Compound  Symmetry  System  Theory  Remark  Result
Sr2Ti2Bi2OF2  I4/mmm  (100) surface, 8.1 Å film  BEEF-vdW  -  density of electronic states g(E) within roughly 0.2 eV on either side of the Fermi level 0.477 states/eV per atom
(100) RhCoP surface  No. 129  19.2-Å-thick slab  DFT-PBEsol  -  density of electronic states g(E) within roughly 0.2 eV on either side of the Fermi level 0.869 states/eV per atom
(110) Fe$_2$PtPdNi$_2$ surface  No. 123  7.4-Å-thick slab  DFT-r2SCAN  -  density of electronic states g(E) within roughly 0.2 eV on either side of the Fermi level 0.942 states/eV per atom; spin polarization near E$_F$ -60.63 %; maximum local spin moment 3.351 μ_B
(101) Zr$_4$NiBi$_2$ surface  No. 140  6.9-Å-thick slab  r2SCAN+rVV10  -  density of electronic states g(E) within roughly 0.2 eV on either side of the Fermi level 0.987 states/eV per atom
ZrMo4  -  (100) film, about 7 Å thick ({210} on the underlying cubic axes)  optPBE-vdW  -  density of electronic states g(E) within roughly 0.2 eV on either side of the Fermi level 0.929 states/eV per atom
Hf$_3$ZrS$_4$Te$_4$  No. 6  freestanding sheet, N = 2 layers  DFT (LDA)  -  density of electronic states g(E) within roughly 0.2 eV on either side of the Fermi level 0.152 states/eV per atom
(11-20) Co$_4$PdNi surface  No. 187  3.8-Å-thick slab  DFT-r2SCAN  -  density of electronic states g(E) within roughly 0.2 eV on either side of the Fermi level 0.788 states/eV per atom; spin polarization near E$_F$ -68.82 %; maximum local spin moment 2.171 μ_B
(100) IrCu surface  No. 12  10.7-Å-thick slab  DFT (LDA)  -  density of electronic states g(E) within roughly 0.2 eV on either side of the Fermi level 1.253 states/eV per atom
ScPd  -  slab cut parallel to the (110) plane, thickness of about 9 Å, with substitution of the outermost Sc by Y  DFT-PBEsol  -  density of electronic states g(E) within roughly 0.2 eV on either side of the Fermi level 0.815 states/eV per atom
(110) TaPd surface  No. 123  7.9-Å-thick slab  DFT-PBEsol  -  density of electronic states g(E) within roughly 0.2 eV on either side of the Fermi level 1.181 states/eV per atom
(010) Pt$_7$Cu$_4$ surface  No. 2  13.8-Å-thick slab  DFT-HSE06  -  density of electronic states g(E) within roughly 0.2 eV on either side of the Fermi level 0.601 states/eV per atom
(010) Ta$_2$Nb$_7$ surface  No. 12  7.0-Å-thick slab  DFT-HSE06  -  density of electronic states g(E) within roughly 0.2 eV on either side of the Fermi level 0.916 states/eV per atom
(101) MnCo$_5$ surface  No. 123  4.7-Å-thick slab  DFT-HSE06  -  density of electronic states g(E) within roughly 0.2 eV on either side of the Fermi level 0.201 states/eV per atom; spin polarization near E$_F$ 19.29 %; maximum local spin moment 4.053 μ_B
(11-20) Co$_3$CuAl$_2$ surface  No. 156  7.8-Å-thick slab  DFT-PBEsol  -  density of electronic states g(E) within roughly 0.2 eV on either side of the Fermi level 0.920 states/eV per atom; spin polarization near E$_F$ -46.22 %; maximum local spin moment 1.497 μ_B
TiWP$_2$  No. 164  -  HSEsol  -  density of electronic states g(E) within roughly 0.2 eV on either side of the Fermi level 0.314 states/eV per atom; Fermi-surface average of v$_F$ 4.082 10⁵ m/s
(110) Ca$_3$Mg$_2$Ag surface  No. 123  10.5-Å-thick slab  DFT-HSE06  -  density of electronic states g(E) within roughly 0.2 eV on either side of the Fermi level 0.687 states/eV per atom
(100) HfTa$_2$N surface  No. 129  6.5-Å-thick slab  DFT-r2SCAN  -  density of electronic states g(E) within roughly 0.2 eV on either side of the Fermi level 0.746 states/eV per atom
Ti3GaO  Cmcm  -  DFT (LDA)  -  density of electronic states g(E) within roughly 0.2 eV on either side of the Fermi level 0.682 states/eV per atom
Mg$_2$LaZn$_4$  No. 139  -  BEEF-vdW  doubtful  density of electronic states g(E) within roughly 0.2 eV on either side of the Fermi level 0.444 states/eV per atom
(001) Hf$_2$TiNi$_2$ surface  No. 71  8.4-Å-thick slab  vdW-DF3-opt2  -  density of electronic states g(E) within roughly 0.2 eV on either side of the Fermi level 1.396 states/eV per atom
CoPtCu  No. 107  -  PBEsol+SOC  -  density of electronic states g(E) within roughly 0.2 eV on either side of the Fermi level 0.948 states/eV per atom; maximum local spin moment 1.742 μ_B; maximum magnitude of the site-projected orbital moment 0.067 μ_B
(010) Ru$_5$Pt$_2$ surface  No. 71  5.7-Å-thick slab  DFT-HSE06  -  density of electronic states g(E) within roughly 0.2 eV on either side of the Fermi level 0.833 states/eV per atom
ScFe4Si2  P42/mnm  (001) surface, 7.4 Å film  HISS  -  density of electronic states g(E) within roughly 0.2 eV on either side of the Fermi level 0.280 states/eV per atom; spin polarization near E$_F$ -12.87 %; maximum local spin moment 3.026 μ_B
V$_2$W  -  slab cut parallel to the (10-10) plane, slab thickness ca. 11 Å, Miller indices {211} referred to the underlying cubic lattice  HISS+SOC  -  density of electronic states g(E) within roughly 0.2 eV on either side of the Fermi level 0.626 states/eV per atom
MnFe2  Fmmm  -  DFT (LDA)  -  density of electronic states g(E) within roughly 0.2 eV on either side of the Fermi level 1.208 states/eV per atom; Fermi-surface average of v$_F$ 3.054 10⁵ m/s; spin polarization near E$_F$ 40.08 %; maximum local spin moment 2.070 μ_B
(11-20) Pd$_2$AsTe surface  No. 187  6.0-Å-thick slab  DFT-r2SCAN  -  density of electronic states g(E) within roughly 0.2 eV on either side of the Fermi level 0.462 states/eV per atom
(100) HfPt$_2$Cu surface  No. 139  7.9-Å-thick slab  DFT-PBEsol  -  density of electronic states g(E) within roughly 0.2 eV on either side of the Fermi level 0.848 states/eV per atom
YPd6Zn5  -  (010) film, about 12 Å thick ({110} on the underlying tetragonal axes), with Pt for the outermost Pd  DFT-HSE06  -  density of electronic states g(E) within roughly 0.2 eV on either side of the Fermi level 0.326 states/eV per atom
(100) Hf$_2$Zr$_3$Rh$_3$ surface  No. 71  5.1-Å-thick slab  DFT-PBEsol  -  density of electronic states g(E) within roughly 0.2 eV on either side of the Fermi level 0.879 states/eV per atom
(100) MoRh$_2$Co surface  No. 139  7.5-Å-thick slab  DFT-PBEsol  -  density of electronic states g(E) within roughly 0.2 eV on either side of the Fermi level 1.243 states/eV per atom; spin polarization near E$_F$ -19.66 %; maximum local spin moment 1.485 μ_B
(100) La$_4$GaSb surface  No. 15  12.3-Å-thick slab  HISS  -  density of electronic states g(E) within roughly 0.2 eV on either side of the Fermi level 0.861 states/eV per atom
Pd$_2$In  No. 12  -  r2SCAN+rVV10  -  density of electronic states g(E) within roughly 0.2 eV on either side of the Fermi level 0.273 states/eV per atom